crystal & space group & system & method & remark & magnetic moment [μB/atom] \\
\hline
NiAu & Pm-3m & on the lattice of PdAu & DFT-LDA & doubtful & 0.17 \\
VBaNaF$_6$ & P312, trigonal & under biaxial strain of +1% in the (0001) plane, other dimensions fixed & r2SCAN meta-GGA & - & 0.22 \\
V2Pd2GeSi & Pmc21 & - & HSEsol & - & 0.70 \\
MnScLi$_2$Se$_4$ & P2/m, monoclinic & - & r2SCAN meta-GGA & - & 0.50 \\